Simulation summary

Within r²SCAN, Sr2Zn [C2/m] is found to have a Zn 3d electron count per atom (filled states) of 10 and a Zn 3d-band center vs. E_F (occupied states) of -7.28 eV. ThAm2O6 [P-3m1] was studied in r²SCAN, where its Th 6d electron count per atom (filled states) equals 1.3, its Th 6d-band center vs. E_F (occupied states) equals -4.06 eV, its Th 5f electron count per atom (filled states) equals 0.7, its Th 5f-band center vs. E_F (occupied states) equals -2.73 eV, its Am 6d electron count per atom (filled states) equals 1.2 and its Am 6d-band center vs. E_F (occupied states) equals -4.04 eV. Within r2SCAN+U, K2Co(NO2)2Cl2 [P-1] is found to have a Cl 3p electron count per atom (filled states) of 5.7, a band center ε_3p − E_VBM of occupied Cl states of -1.87 eV, an O 2p electron count per atom (filled states) of 4.4 and a band center ε_2p − E_VBM of occupied O states of -4.29 eV. Within r2SCAN+U, CsPuBr6 [R-3m] is found to have a Cs 5p electron count per atom (filled states) of 6.0, a band center ε_5p − E_VBM of occupied Cs states of -6.88 eV, a Pu 6d electron count per atom (filled states) of 2.5, a Pu 5f electron count per atom (filled states) of 4.9, a band center ε_5f − E_VBM of occupied Pu states of -2.04 eV and a Br 4p electron count per atom (filled states) of 5.2. Ba4HfN4 [P-1] was studied in r²SCAN, where its Ba 5p electron count per atom (filled states) equals 5.9, its band center ε_5p − E_VBM of occupied Ba states equals -12.69 eV, its Hf 5d electron count per atom (filled states) equals 2.5, its band center ε_5d − E_VBM of occupied Hf states equals -1.95 eV, its N 2p electron count per atom (filled states) equals 4.5 and its band center ε_2p − E_VBM of occupied N states equals -1.30 eV. Ba3Mg7Sn4 [C2/m] was studied in r²SCAN, where its Ba 5p electron count per atom (filled states) equals 6.0, its Ba 5p-band center vs. E_F (occupied states) equals -13.78 eV, its Sn 5s electron count per atom (filled states) equals 1.7, its Sn 5s-band center vs. E_F (occupied states) equals -7.23 eV, its Sn 5p electron count per atom (filled states) equals 4.3 and its Sn 5p-band center vs. E_F (occupied states) equals -1.87 eV. Within r2SCAN+rVV10, AcHI2 [R3m] is found to have an Ac 6d electron count per atom (filled states) of 1.9, an Ac 5f electron count per atom (filled states) of 0.5, a band center ε_5f − E_VBM of occupied Ac states of -1.59 eV, a H 1s electron count per atom (filled states) of 1.1, a band center ε_1s − E_VBM of occupied H states of -1.30 eV and an I 5p electron count per atom (filled states) of 5.2. TaRhP [P-62m] was studied in r²SCAN, where its Ta 5d electron count per atom (filled states) equals 4.1, its Ta 5d-band center vs. E_F (occupied states) equals -3.16 eV, its Rh 4d electron count per atom (filled states) equals 8.2, its Rh 4d-band center vs. E_F (occupied states) equals -3.62 eV, its P 3p electron count per atom (filled states) equals 3.5 and its P 3p-band center vs. E_F (occupied states) equals -5.66 eV. Within r²SCAN, KTlGeO4 [P2_1/m] is found to have a Ge 4s electron count per atom (filled states) of 0.6, a band center ε_4s − E_VBM of occupied Ge states of -6.15 eV, a Ge 4p electron count per atom (filled states) of 1.0, a band center ε_4p − E_VBM of occupied Ge states of -3.36 eV, an O 2p electron count per atom (filled states) of 5.0 and a band center ε_2p − E_VBM of occupied O states of -1.86 eV. CsYBeTe3 [Cmcm] was studied in r2SCAN+rVV10, where its Cs 5p electron count per atom (filled states) equals 6.0, its band center ε_5p − E_VBM of occupied Cs states equals -8.63 eV, its Y 4d electron count per atom (filled states) equals 1.8, its Te 5s electron count per atom (filled states) equals 1.7, its band center ε_5s − E_VBM of occupied Te states equals -10.58 eV and its Te 5p electron count per atom (filled states) equals 4.6. BaAu4Ge12 [Im-3] was studied in r²SCAN, where its Ba 5p electron count per atom (filled states) equals 5.9, its Ba 5p-band center vs. E_F (occupied states) equals -13.58 eV, its Au 5d electron count per atom (filled states) equals 9.4, its Au 5d-band center vs. E_F (occupied states) equals -5.49 eV, its Ge 4s electron count per atom (filled states) equals 1.5 and its Ge 4s-band center vs. E_F (occupied states) equals -8.24 eV. Within r2SCAN+rVV10, Na2H4TeO6 [C2/c] is found to have an O 2p electron count per atom (filled states) of 5.1 and a band center ε_2p − E_VBM of occupied O states of -2.33 eV. Within r²SCAN, ordered SrCuSb0.5As0.5 [P-6m2] is found to have an As 4s electron count per atom (filled states) of 1.7, an As 4s-band center vs. E_F (occupied states) of -11.47 eV, an As 4p electron count per atom (filled states) of 4.7 and an As 4p-band center vs. E_F (occupied states) of -3.31 eV. Within r²SCAN, CaCuAl6 [P4/mmm] is found to have a Cu 3d electron count per atom (filled states) of 9.7, a Cu 3d-band center vs. E_F (occupied states) of -4.47 eV, an Al 3p electron count per atom (filled states) of 2.4 and an Al 3p-band center vs. E_F (occupied states) of -3.44 eV. Within r²SCAN, ErSi2 [P6/mmm] is found to have an Er 5d electron count per atom (filled states) of 2.3, an Er 5d-band center vs. E_F (occupied states) of -3.23 eV, a Si 3p electron count per atom (filled states) of 2.9 and a Si 3p-band center vs. E_F (occupied states) of -4.54 eV. V2CrAs4 [C2/m] was studied in r²SCAN, where its As 4p electron count per atom (filled states) equals 3.6 and its As 4p-band center vs. E_F (occupied states) equals -3.24 eV.